RhNaS₂ (space group R-3m, #166), neutral Rh-on-S antisite defect, 28-atom cell | PBEsol+SOC (remark: doubtful: the moment doesn't fit the electron count, so bands are partly filled on this k-mesh) | net spin magnetisation per cell: 0.817 Bohr magnetons | maximum spin magnetic moment on a single atom: 0.471 Bohr magnetons | largest orbital moment magnitude on any atom: 0.110 Bohr magnetons
AlYCO (space group R-3m, #166), neutral missing Al atom, 32-atom cell | DFT-PBEsol (remark: doubtful) | net spin magnetisation per cell: 0.123 Bohr magnetons | maximum spin magnetic moment on a single atom: 0.018 Bohr magnetons
SiS2 (space group P21/c), Sb substituting for Si, 1 in 12 | rVV10 | net spin magnetisation per cell: 1 Bohr magnetons | maximum spin magnetic moment on a single atom: 0.189 Bohr magnetons
Sn₂PbBaO₆ (space group Pmm2, #25), K substitutional on Ba, 1 in 4 | r²SCAN+rVV10 (remark: doubtful) | net spin magnetisation per cell: 0.051 Bohr magnetons | maximum spin magnetic moment on a single atom: 0.041 Bohr magnetons
Ga₃BAs₄ (space group P1, #1), Te substitutional on B, 1 in 4 | r²SCAN+D4 | net spin magnetisation per cell: 1 Bohr magnetons | maximum spin magnetic moment on a single atom: 0.238 Bohr magnetons
V₂AgNaO₄F₄ (space group P2/c, #13), neutral interstitial Cu atom, 48-atom cell | DFT (LDA) | net spin magnetisation per cell: 1 Bohr magnetons | maximum spin magnetic moment on a single atom: 0.504 Bohr magnetons
MgY2HfO6 (space group R3), neutral Mg vacancy, 40-atom cell | DFT-PBEsol (remark: doubtful: the cell isn't fully relaxed) | net spin magnetisation per cell: 2 Bohr magnetons | maximum spin magnetic moment on a single atom: 0.423 Bohr magnetons
2H-WS₂ (space group P6₃/mmc, #194), Y substitutional on W, 1 in 8 | rVV10 (remark: doubtful: the moment doesn't fit the electron count, so bands are partly filled on this k-mesh) | net spin magnetisation per cell: 2.062 Bohr magnetons | maximum spin magnetic moment on a single atom: 0.308 Bohr magnetons
ScBi3S6 (space group R-3), As substituting for S (site 2 of 2), 1 in 24 | DFT (r2SCAN) | net spin magnetisation per cell: 1 Bohr magnetons | maximum spin magnetic moment on a single atom: 0.402 Bohr magnetons
LT-PtTiGe, Cr substitutional on Ti, 25% Cr | PBEsol+SOC | net spin magnetisation per cell: 2.029 Bohr magnetons | maximum spin magnetic moment on a single atom: 2.681 Bohr magnetons | largest orbital moment magnitude on any atom: 0.064 Bohr magnetons
Cs2NaYCl6 (space group Fm-3m), Se substituting for Cl, 1 in 24 | HISS | net spin magnetisation per cell: 1 Bohr magnetons | maximum spin magnetic moment on a single atom: 0.720 Bohr magnetons
TiLi₂O₃ (space group C2/c, #15), neutral missing Li atom (site 2 of 2), 36-atom cell | AM05 (remark: doubtful) | net spin magnetisation per cell: 0.246 Bohr magnetons | maximum spin magnetic moment on a single atom: 0.027 Bohr magnetons
CuLaBaS₃ (space group Pnma, #62), As substitutional on S (site 1 of 3), 1 in 24 | DFT-PBEsol (remark: doubtful: the moment doesn't fit the electron count, so bands are partly filled on this k-mesh) | net spin magnetisation per cell: 0.889 Bohr magnetons | maximum spin magnetic moment on a single atom: 0.131 Bohr magnetons
HfSc₂MgO₆ (space group R3, #146), neutral missing Sc atom (site 1 of 2), 40-atom cell | DFT-PBEsol | net spin magnetisation per cell: 2.998 Bohr magnetons | maximum spin magnetic moment on a single atom: 0.476 Bohr magnetons
ZnMg₅O₆ (space group P4/mmm, #123), Au substitutional on Zn, 1 in 4 | DFT-PBEsol (remark: doubtful) | net spin magnetisation per cell: 0.375 Bohr magnetons | maximum spin magnetic moment on a single atom: 0.166 Bohr magnetons
rutile TiO₂, Cr substitutional on Ti, 1 in 8 | DFT (r2SCAN) | net spin magnetisation per cell: 2 Bohr magnetons | maximum spin magnetic moment on a single atom: 1.708 Bohr magnetons
Al₈PAs₃Sb₄ (space group Pm, #6), neutral missing Sb atom (site 4 of 4), 32-atom cell | PBEsol+D3(BJ) (remark: doubtful) | net spin magnetisation per cell: 0.289 Bohr magnetons | maximum spin magnetic moment on a single atom: 0.053 Bohr magnetons
pyrite-type GeN2 (space group Pa-3), Ni substituting for N, 1 in 16 | mBJ | net spin magnetisation per cell: 1 Bohr magnetons | maximum spin magnetic moment on a single atom: 0.604 Bohr magnetons
CrOF₃ (space group P4₁, #76), neutral missing F atom (site 2 of 3), 40-atom cell | DFT (r2SCAN) | net spin magnetisation per cell: 9 Bohr magnetons
ZnSiO₃ (space group Ibam, #72), Sb substitutional on Si, 1 in 8 | mBEEF | net spin magnetisation per cell: 1 Bohr magnetons | maximum spin magnetic moment on a single atom: 0.224 Bohr magnetons
AuCa₂N (space group Cmcm, #63), Bi substitutional on Au, 12.5% Bi | DFT (r2SCAN) (remark: doubtful: the moment doesn't fit the electron count, so bands are partly filled on this k-mesh) | net spin magnetisation per cell: 0.666 Bohr magnetons | maximum spin magnetic moment on a single atom: 0.102 Bohr magnetons
Cs2LiCoC6N6 (space group Fm-3m), neutral C vacancy, 32-atom cell | DFT (r2SCAN) | net spin magnetisation per cell: 2 Bohr magnetons | maximum spin magnetic moment on a single atom: 1.379 Bohr magnetons
L12 SnPd₃ (space group Pm-3m, #221), Mg substitutional on Sn, 1 in 8 | optB86b-vdW (remark: doubtful) | net spin magnetisation per cell: 0.005 Bohr magnetons
NbCuO₃ (space group P-1, #2), Zn substitutional on Cu, 1 in 6 | DFT (r2SCAN) | net spin magnetisation per cell: 1 Bohr magnetons | maximum spin magnetic moment on a single atom: 0.230 Bohr magnetons
Zn₃Be₂S₃Se₂ (space group R3m, #160), neutral missing Zn atom (next to 3 S and 1 Se), 70-atom cell | DFT (r2SCAN) (remark: doubtful: the moment doesn't fit the electron count, so bands are partly filled on this k-mesh) | net spin magnetisation per cell: 1 Bohr magnetons | maximum spin magnetic moment on a single atom: 0.084 Bohr magnetons
SnVW₂S₈ (space group Imm2, #44), neutral missing S atom (site 4 of 4), 24-atom cell | hybrid DFT (HSE06) | net spin magnetisation per cell: 2 Bohr magnetons | maximum spin magnetic moment on a single atom: 1.185 Bohr magnetons
chalcopyrite GaCuS₂, Fe substitutional on Ga, 1 in 8 | AK13 | net spin magnetisation per cell: 5.003 Bohr magnetons | maximum spin magnetic moment on a single atom: 3.606 Bohr magnetons
InCa₃N₃ (space group Cmcm, #63), neutral N self-interstitial, 28-atom cell | DFT (r2SCAN) | net spin magnetisation per cell: 1 Bohr magnetons
thortveitite-type In₂Si₂O₇, Pd substitutional on In, 1 in 6 | r²SCAN+rVV10 | net spin magnetisation per cell: 1 Bohr magnetons | maximum spin magnetic moment on a single atom: 0.648 Bohr magnetons
ThBaCs₂S₄ (space group P2/m, #10), neutral missing Cs atom (site 1 of 2), 32-atom cell | mBEEF (remark: doubtful) | net spin magnetisation per cell: 0.497 Bohr magnetons | maximum spin magnetic moment on a single atom: 0.029 Bohr magnetons
4H-ZnS (space group P6₃mc, #186), Cr substitutional on Zn (site 1 of 2), 1 in 16 | DFT (r2SCAN) | net spin magnetisation per cell: 4 Bohr magnetons | maximum spin magnetic moment on a single atom: 3.476 Bohr magnetons
eulytine (Bi₄Si₃O₁₂), W substitutional on Bi, 1 in 8 | DFT-PBEsol | net spin magnetisation per cell: 3 Bohr magnetons